Simulation summary

With AM05, we obtain for Pt₅Ni (space group Amm2) a net magnetic moment μ of 0.33 μB per atom.

With DFT (PBEsol), we obtain for Sc6Co4NiPd (space group I4/mmm) a net magnetic moment μ of 0.07 μB per atom.